| Formula | Symmetry | System | Method | Remark | Result |
|---|---|---|---|---|---|
| Zn4MgS3Te2 | R3m | (11-20)-oriented surface, thickness t = 6.0 Å | DFT-HSE06 | - | mean distance to the nearest neighbour 2.403 Å; distance between the film's outermost nuclei 5.025 Å; shortest distance between two atoms 2.264 Å |
| Ni3Fe2Mn | P4/nmm | (100)-oriented surface, thickness t = 7.0 Å | PET-OMat-S (machine-learned potential) | - | surface energy 2.32 J/m² |
| 4H-SiC | P63mc | iron incorporated on the silicon sublattice (site 2 of 2), 1 of 16 replaced | DFT (LDA) | - | substitution energy 3.52 eV |
| CaSrSi | F-43m | - | MS-PBEl | - | theoretical band gap 0.67 eV |
| Al5GaSrBa4 | P-6m2 | - | HISS | - | density of states within about 0.4 eV of the Fermi level 0.543 states/eV per atom |
| Ti5TaAl2C4 | P-3m1 | - | GAM | - | density of states within about 0.4 eV of the Fermi level 0.352 states/eV per atom |
| Zn6Se5Te | P31m | (10-10) surface, 12.1 Å film | DFT (LDA) | - | ionization energy 5.82 eV |
| Ti3SiO | Cmcm | - | DFT-r2SCAN | - | density of states within about 0.2 eV of the Fermi level 0.405 states/eV per atom |
| Mg2HgTe3 | Cc | - | DFT-HSE06 | doubtful: it includes the strain energy of another functional's geometry | formation energy -0.77 eV per atom |
| Hf3N | P6322 | tin incorporated on the hafnium sublattice, 1 of 18 replaced | DFT-HSE06 | - | density of states within about 0.4 eV of the Fermi level 0.318 states/eV per atom |
| CrSeI | Pmmn | 2D sheet, 1 ML | r2SCAN+rVV10 | - | cleavage energy 0.24 J/m² |
| Sc7Y3 | - | (100)-oriented film, film thickness ~8 Å, {110}-oriented with respect to the parent cubic axes, Hf in place of the outermost Sc | DFT-PBEsol | - | mean distance to the nearest neighbour 3.136 Å; height between the outermost atoms 6.663 Å; distance from a replaced site to the nearest atom of the rest of the film 2.973 Å |
| AlZnAuSc | - | (110)-oriented film, ≈9 Å thick, Zn → Li substitution at the outermost Zn sites | WC | - | density of states within about 0.2 eV of the Fermi level 0.589 states/eV per atom |
| Cu3Ti2Si | P63/mmc | - | DFT-r2SCAN | - | volume 13.3 Å³ per atom |
| Al2Ga5Zn4 | C2/m | - | DFT-PBEsol | - | lattice constant a 20.60 Å; lattice constant b 2.886 Å; lattice constant c 6.157 Å; density 6.030 g/cm³; mean distance to the nearest neighbour 2.643 Å; β of the conventional cell 92.21 ° |
| ordered WSe0.5Te1.5 | Pmc21 | 2D sheet, 1 ML | r2SCAN+rVV10 | doubtful | electron affinity 3.53 eV |
| Pb3SnCa2Eu | C2/c | - | DFT-r2SCAN | - | volume 32.6 Å³ per atom |
| Mn3CuFe6Al6 | C2 | - | DFT-PBEsol | doubtful | mean distance from Mn to its 14 nearest neighbours 2.596 Å; mean distance from Cu to its 14 nearest neighbours 2.599 Å |
| Ca3SiO4Br2 | P-1 | - | r2SCAN+rVV10 | - | theoretical band gap 5.01 eV |
| BiPdSe | P213 | (001)-oriented surface, thickness t = 6.4 Å | r2SCAN+SOC | - | theoretical smallest direct gap 0.418 eV |
| Ba2SrCa | R3m | (11-20) surface, 6.2 Å film | DFT-HSE06 | - | theoretical band gap 0.00 eV |
| Rh6WV | P-6m2 | - | DFT-PBEsol | - | density of states within about 0.4 eV of the Fermi level 0.683 states/eV per atom |
| Fe4MnSc | F-43m | neutral manganese vacancy, 24-atom supercell | HSEsol | - | density of states within about 0.4 eV of the Fermi level 0.559 states/eV per atom; spin polarisation near the Fermi level -59.10 %; net spin moment of the cell 50.9 μB; largest spin moment on one atom 3.945 μB |
| PdRhYCa | F-43m | neutral palladium vacancy, 32-atom host supercell, chemical potentials taken from the elemental phases | r2SCAN+D3(BJ) | - | formation energy 1.52 eV |
| Sr2CaNAs | Imma | S substituting for As, 1 in 6 | DFT-HSE06 | doubtful | net spin moment of the cell 0.500 μB; largest spin moment on one atom 0.011 μB |
| ZnBa2O3 | C2/c | boron incorporated on the zinc sublattice, 1 of 4 replaced | DFT-PBEsol | - | theoretical widest gap near the Fermi level 2.642 eV; theoretical gap between filled and empty levels 0.000 eV |
| BaAsF | C2/m | - | rev-vdW-DF2 | - | theoretical band gap 0.00 eV |
| Cu2SrO2 | I41/amd | iron incorporated on the copper sublattice, 1 of 12 replaced | GAM | - | net spin moment of the cell 3 μB; largest spin moment on one atom 2.988 μB |
| HfSe3 | P21/m | 2D sheet, number of layers: 3 | mBEEF | - | ionization energy 5.77 eV |
| Tl2CO3 | C2/m | (001) surface, 6.4 Å film | TM | - | electron affinity 2.43 eV |
| Pt3Co15Mo3Nb2Ta | P1 | - | DFT-r2SCAN | - | density of states within about 0.4 eV of the Fermi level 0.644 states/eV per atom; spin polarisation near the Fermi level -10.92 %; largest spin moment on one atom 1.187 μB |
| Hf4O | Fdd2 | (110)-oriented surface, thickness t = 14.9 Å | DFT-PBEsol | - | work function 3.47 eV |